Computed values

We ran r2SCAN on Ba2PdH6 in Cmce and found that its E_f is -0.57 eV per atom.
When ZnMnF5 in C2/c is calculated with r2SCAN+U, the E_f is -2.67 eV per atom.
When Ca3InN3 in Cmcm is calculated with r2SCAN, the E_f is -0.76 eV per atom.
When Sc4Pd15In in P4/mmm is calculated with r2SCAN, the E_f is -0.79 eV per atom.